First-principles data

Compound  Symmetry  Functional  Result
BrCl<sub>2</sub>CsGe  Pna2<sub>1</sub>  at 0 K, r2SCAN  largest clamped Pockels coefficient r 10.01 pm/V; largest clamped n³r 58.7 pm/V; clamped n³r over the permittivity along the field in the best direction 8.60 pm/V
Tl3VO4  Imm2  at 0 K, r2SCAN  largest clamped Pockels coefficient r 1.52 pm/V; largest clamped n³r 18.6 pm/V; clamped n³r over the permittivity along the field in the best direction 1.39 pm/V
cadmium hydroxide bromide (Cd(OH)Br)  R3m  at 0 K, r2SCAN+rVV10  largest clamped Pockels coefficient r 8.05 pm/V; largest clamped n³r 56.8 pm/V; clamped n³r over the permittivity along the field in the best direction 8.30 pm/V
Li4MoO5  Cc  at 0 K, r2SCAN+rVV10  largest clamped Pockels coefficient r 17.82 pm/V; clamped n³r in the best direction 150.6 pm/V; largest clamped n³r over the permittivity along the field 5.80 pm/V
ordered MgSn<sub>0.5</sub>Ge<sub>0.5</sub>P<sub>2</sub>  I-4  at 0 K, r2SCAN  largest clamped Pockels coefficient r 3.43 pm/V; clamped n³r in the best direction 81.9 pm/V; largest clamped n³r over the permittivity along the field 7.68 pm/V
yttrium titanium oxide Y<sub>2</sub>Ti<sub>3</sub>O<sub>9</sub>  P2<sub>1</sub>/m  at 0 K, the Pockels tensor  largest clamped Pockels coefficient r 0.00 pm/V; largest clamped n³r over the permittivity along the field 0.00 pm/V; clamped n³r in the best direction 0.0 pm/V
KGe3NbO9  P-6c2  at 0 K, r2SCAN  largest clamped Pockels coefficient r 0.73 pm/V; clamped n³r in the best direction 3.8 pm/V; largest clamped n³r over the permittivity along the field 0.40 pm/V
Rb2Se2O5  P1  at 0 K, r2SCAN  largest clamped Pockels coefficient r 3.47 pm/V; largest clamped n³r over the permittivity along the field 2.20 pm/V; clamped n³r in the best direction 13.3 pm/V
NaBiTi2O6  Pmc21  at 0 K, r2SCAN  largest clamped Pockels coefficient r 32.57 pm/V; clamped n³r in the best direction 450.6 pm/V; largest clamped n³r over the permittivity along the field 9.26 pm/V
lead metastannate (PbSnO<sub>3</sub>)  R3c  at 0 K, PBE  largest clamped Pockels coefficient r 8.89 pm/V; largest clamped n³r 135.4 pm/V; largest clamped n³r over the permittivity along the field 3.06 pm/V
LaBiO2Cl2  P4mm  at 0 K, r2SCAN  largest clamped Pockels coefficient r 11.17 pm/V; clamped n³r in the best direction 114.5 pm/V; largest clamped n³r over the permittivity along the field 3.37 pm/V
AlF<sub>4</sub>HK<sub>2</sub>  P4/mmm  at 0 K, the Pockels tensor  largest clamped Pockels coefficient r 0.00 pm/V; largest clamped n³r over the permittivity along the field 0.00 pm/V; clamped n³r in the best direction 0.0 pm/V